Within DFT (PBEsol), InGa₃Al₂N₆ (space group P3m1, #156) (ε_biax = -2.25% in the (0001) plane) is found to have a hole eff. mass (directional harmonic avg.) of 0.682 m0, an E_strain of 15.21 meV atom⁻¹ and a mean in-plane stress σ∥ (positive = tensile) of -9.418 GPa.